Computed values

When HgCd5S2Se4 (space group P1) is calculated with PBEsol, the hole mass (harmonic mean over directions) is 0.113 m_e and the energy of mixing from Cd3SSe2 and Hg3SSe2 in the Cc structure is 4.070 meV/atom. When a (100)-oriented ZnHg3Te4 surface (space group I-42m) (9.6 Å thick layer) is calculated with r2SCAN+D3(BJ)-ATM, the ionization energy is 5.4 eV. We ran HSE06 on a substitutional indium impurity at the zinc site (In_{Zn}) in ZnPtSr (space group P63/mmc) (1-in-8 replacement) (remark: doubtful) and found that its density of states within about 0.4 eV of the Fermi level is 0.296 states/eV per atom. We ran PET-OMat-S (machine-learned potential) on ZnCdMgTe3 (space group Cm) and found that its energy of formation is -0.6 eV/atom. We ran rev-vdW-DF2 on a (110)-oriented Ag8Y surface (space group I4/mmm) (18.6 Å thick layer) and found that its work function is 4.5 eV. We ran r2SCAN on a (010)-oriented Pb2MgS3 surface (space group Immm) (11.5 Å thick layer) and found that its ionization energy is 4.4 eV. We ran MACE-MPA-0+D3(BJ) (machine-learned potential) on CaZrO3 (space group R3c) (remark: without LO-TO splitting) and found that its top optical phonon is 735 cm-1. We ran r2SCAN on a (110)-oriented Al2La3Mg surface (space group P4/mmm) (10.6 Å thick layer) and found that its calculated band gap is 0.0 eV. When a substitutional silicon impurity at the carbon site (Si_{C}) in Al2Nb3C (space group P4132) (1-in-4 replacement) is calculated with HSEsol, the calculated gap between filled and empty levels is 0.000 eV. We ran optB88-vdW on ZrRhSn (space group P-62c) and found that its density of states within about 0.4 eV of the Fermi level is 0.426 states/eV per atom. We ran HSE06 on a (11-20)-oriented MgBaAsH surface (space group P3m1) (9.0 Å thick layer) and found that its ionization energy is 4.5 eV. When a (100)-oriented Zn4BeSe3Te2 surface (space group Imm2) (8.1 Å thick layer) is calculated with HSE06, the ionization energy is 5.8 eV. We ran r2SCAN on PdFeHf2Sb2 (space group I-42d) (remark: doubtful) and found that its hole mass (harmonic mean over directions) is 0.464 m_e. When a (010)-oriented Al3Ga2AsSb4 surface (space group Cm) (8.6 Å thick layer) is calculated with PBEsol, the surface energy is 0.6 J/m2. We ran PBEsol on Sn2Au2SrBa (space group Imm2) and found that its energy of formation is -0.7 eV/atom. We ran rigid-ion Morse (force field) on a (001)-oriented GeO2 surface (space group C2/m) (10.5 Å thick layer) and found that its surface energy is 1.4 J/m2. When a substitutional yttrium impurity at the hafnium site (Y_{Hf}) (next to 3 Se and 3 Te) in ZrHf2SeTe5 (space group P3m1) (with 12.5% yttrium) is calculated with HSE06+D3(BJ), the density of states within about 0.4 eV of the Fermi level is 0.153 states/eV per atom. We ran HSE06 on a (110)-oriented Zn2CaSr3 surface (space group P4mm) (10.9 Å thick layer) and found that its density of states within about 0.2 eV of the Fermi level is 0.832 states/eV per atom. We ran PBEsol on a (001)-oriented Mg2Si surface (space group Pnma) (16.0 Å thick layer) and found that its density of states within about 0.2 eV of the Fermi level is 0.217 states/eV per atom. When a (110)-oriented Ag5ZrMg4 surface (space group P4/mmm) (6.8 Å thick layer) is calculated with LDA (remark: doubtful: it includes the strain energy of another functional's geometry), the surface energy is 1.2 J/m2. We ran HSE06 on a (10-10)-oriented Al2InC surface (space group P63/mmc) (5.4 Å thick layer) (remark: doubtful: it includes the strain energy of another functional's geometry) and found that its surface energy is 1.0 J/m2. We ran PBEsol on a neutral gold vacancy (V_{Au}) in SnAgAu2 (space group P4/mmm) (32 atoms per supercell, pure elements as reference) and found that its defect formation energy is 0.6 eV. We ran r2SCAN-L on AlGaAu2Y (space group P4/nmm) and found that its density of states within about 0.4 eV of the Fermi level is 0.441 states/eV per atom. When a neutral molybdenum vacancy (V_{Mo}) in Ga6MoHf (space group P4/mmm) (32 atoms per supercell, pure elements as reference) is calculated with r2SCAN, the defect formation energy is 0.3 eV. When a (110) film of Zr2TiCu (about 11 Å thick, with Au for the outermost Cu) is calculated with r2SCAN-L, the density of states within about 0.2 eV of the Fermi level is 1.120 states/eV per atom. We ran PBEsol on neutral zinc on the gallium site (Zn_{Ga}) in GaZnPdRu (space group F-43m) (32 atoms per supercell, pure elements as reference) and found that its defect formation energy is 0.7 eV. We ran PBEsol on In2AlGa3As4Sb2 (space group P1) (remark: doubtful: it relaxed to a cell whose proportions differ from the given one's by over 8%) and found that its bulk modulus is 58 GPa. We ran HSE03 on Pb3Th5 (space group P63/mcm) and found that its density of states within about 0.4 eV of the Fermi level is 0.618 states/eV per atom. When the (110) surface of Ta5Mn4Fe (space group P4/mmm) (8.6 Å film) is calculated with HSE06, the net moment is 0.6 μB/atom. We ran HLE17 on the (10-10) surface of Rb2NaIrBr6 (space group P-3m1) (19.1 Å film) and found that its ionization energy is 6.5 eV. When a neutral Sb vacancy in In3AlAs3Sb (space group Pmm2) (32-atom cell) is calculated with r2SCAN, the mean outward shift of the defect site's first shell of neighbours is -0.109 Å and the largest shift of a host atom is 0.623 Å. We ran GW (G0W0@r2SCAN) on Zn2Be2TeS3 (space group Cm) and found that its calculated band gap is 3.4 eV.